Simulation summary

We ran TASK on a V_O–N pair near the monoclinic HfO2(001)/amorphous SiO2 heterointerface (0.8 Å into the monoclinic HfO2 from interface 2) (remark: one site in one model; a metastable level in HSE06; the same calculation in HSE06 missed its lab check) and found that its height of the +1/0 charge-state transition level above the valence band maximum of monoclinic HfO2 is 1.97 eV and its height of the 0/-1 charge-state transition level above the valence band maximum of monoclinic HfO2 is 1.71 eV.